With DFT-r2SCAN, we obtain for MgCoNi in Amm2 a mean atoms-in-molecules (AIM) charge on Mg of 1.58 e, a mean atoms-in-molecules (AIM) charge on Co of -0.66 e and a mean atoms-in-molecules (AIM) charge on Ni of -0.92 e. Calculations on Ta3Mn8In in #156 with DFT-r2SCAN yield a mean atoms-in-molecules (AIM) charge on Ta of 0.66 e, a mean atoms-in-molecules (AIM) charge on Mn of -0.24 e and a mean atoms-in-molecules (AIM) charge on In of -0.02 e. Calculations on Sr2MgGa3 in Fmmm with DFT-r2SCAN yield a mean atoms-in-molecules (AIM) charge on Sr of 1.32 e, a mean atoms-in-molecules (AIM) charge on Mg of 1.12 e and a mean atoms-in-molecules (AIM) charge on Ga of -1.25 e. Calculations on AgScSnS3 in #62 with DFT-r2SCAN yield a mean atoms-in-molecules (AIM) charge on Ag of 0.35 e, a mean atoms-in-molecules (AIM) charge on Sc of 1.86 e, a mean atoms-in-molecules (AIM) charge on Sn of 1.01 e and a mean atoms-in-molecules (AIM) charge on S of -1.07 e. With r2SCAN+rVV10, we obtain for Cd4GeSe6 in #9 a mean atoms-in-molecules (AIM) charge on Cd of 0.84 e, a mean atoms-in-molecules (AIM) charge on Ge of 1.05 e and a mean atoms-in-molecules (AIM) charge on Se of -0.73 e. With DFT-r2SCAN, we obtain for RbBeAsO4 in #33 a mean atoms-in-molecules (AIM) charge on Rb of 0.89 e, a mean atoms-in-molecules (AIM) charge on Be of 1.77 e, a mean atoms-in-molecules (AIM) charge on As of 2.88 e and a mean atoms-in-molecules (AIM) charge on O of -1.38 e. With DFT-r2SCAN, we obtain for La2CuN2F2 in #139 a mean atoms-in-molecules (AIM) charge on La of 2.04 e, a mean atoms-in-molecules (AIM) charge on Cu of 0.67 e, a mean atoms-in-molecules (AIM) charge on N of -1.53 e and a mean atoms-in-molecules (AIM) charge on F of -0.85 e. Calculations on Pd3CuBe2 in P4/mmm with DFT-r2SCAN yield a mean atoms-in-molecules (AIM) charge on Pd of -1.09 e, a mean atoms-in-molecules (AIM) charge on Cu of 0.20 e and a mean atoms-in-molecules (AIM) charge on Be of 1.54 e.